Sn5Ge10Pb [P3m1] by MACE-MPA-0 (machine-learned potential) => lowest zone-center optical phonon frequency (negative if imaginary) 19.95 cm⁻¹
TiPtSi₂ [Pmmm] by PET-MAD-S 1.6 (machine-learned potential) (remark: doubtful: it relaxed to a cell whose proportions differ from the given one's by over 8%) => lowest zone-center optical phonon frequency (negative if imaginary) 96.33 cm⁻¹
Au₃Ge [Imm2] by PET-OMat-S (machine-learned potential) => lowest zone-center optical phonon frequency (negative if imaginary) 45.75 cm⁻¹
C₁₀H₁₈Br₂N₄S₂Sn [P-1], under 0.5 GPa by r2SCAN+D3(BJ) => lowest zone-center optical phonon frequency (negative if imaginary) 40.47 cm⁻¹
Cl [Cmce], under 3 GPa by HSE06+D3 => lowest zone-center optical phonon frequency (negative if imaginary) 51.85 cm⁻¹
C₇H₅IO₂ [P2₁], under 1.5 GPa by r2SCAN+D3(BJ) => lowest zone-center optical phonon frequency (negative if imaginary) 33.86 cm⁻¹
MgMnRhPt [F-43m] by PBEsol => lowest zone-center optical phonon frequency (negative if imaginary) 148.4 cm⁻¹
HfV2N [P4/nmm] by r²SCAN => lowest zone-center optical phonon frequency (negative if imaginary) 80.61 cm⁻¹
HgWO₄ [I4₁/a] by PBEsol => lowest zone-center optical phonon frequency (negative if imaginary) 59.16 cm⁻¹
YCrPt₆ [P4/mmm] by PET-OMat-S (machine-learned potential) => lowest zone-center optical phonon frequency (negative if imaginary) 76.56 cm⁻¹
Cd₃ZnS₂Te₂ [Pm] by MACE-MPA-0 (machine-learned potential) => lowest zone-center optical phonon frequency (negative if imaginary) 34.61 cm⁻¹
GaAlPAs [Pmm2], under 6 GPa by PBEsol => lowest zone-center optical phonon frequency (negative if imaginary) 79.27 cm⁻¹
Hf₃ZrO₈ [Amm2], under biaxial strain of +1% in the (001) plane by PBEsol => lowest zone-center optical phonon frequency (negative if imaginary) 55.18 cm⁻¹, average ε∞ 5.293, zero-frequency electronic refractive index (directional average) 2.301
TaPd₂Al [P6₃/mmc] by PET-OMAD-S (machine-learned potential) => lowest zone-center optical phonon frequency (negative if imaginary) 81.33 cm⁻¹
SiGe [P-6m2], +1.5% biaxial strain in the (10-10) plane by r²SCAN => lowest zone-center optical phonon frequency (negative if imaginary) 67.63 cm⁻¹
Hf2HgC [Cmcm] by PET-OMAD-S (machine-learned potential) => lowest zone-center optical phonon frequency (negative if imaginary) 49.29 cm⁻¹